Calculated properties

a-SiO2 with 4.1 F/nm², ligand transfer F* + Hacac → acac* + HF, which hands acac to a top Si atom (originally bonded to 3 O and 1 F), 1.45 nm² supercell by ωB97M-V//r²SCAN+rVV10 with a CCSD(T) cluster correction (remark: r2SCAN+rVV10 missed its lab check on barriers; a higher saddle may lie on the way; one patch of a glass that a learned potential made) → activation energy from the adsorbed state 1.22 eV, ΔE_TS (relative to the separated reactants) 0.53 eV, E_a,rev (from the adsorbed products) 0.35 eV, max_(i<j) (E_j − E_i) along the reaction path, including desorption 1.22 eV
Si(111), with one H on each top Si atom, etch step (*Si)3Si• + Br2(g) → (*Si)3SiBr + Br(g) (the dangling bond taking Br from Br2), 1.15 nm² cell by r²SCAN+rVV10 (remark: this method missed its lab check on barriers; a lower path may exist; no saddle was found; semilocal DFT tends to lower or remove radicals' barriers) → E_a from the start of the path 0.00 eV, ΔE_overall (maximum of later-state minus earlier-state energy, incl. desorption) 0.46 eV